| crystal | space group | case | method | remark | surface energy [J/m²] |
|---|---|---|---|---|---|
| LiAlGeTe4(211) surface | I-4, no. 82 | - | r2SCAN+rVV10 | - | 0.51 |
| Cu16Zn8Ge8OS31 | Cm | (20-1) surface | DFT-r2SCAN | may be polar | 0.58 |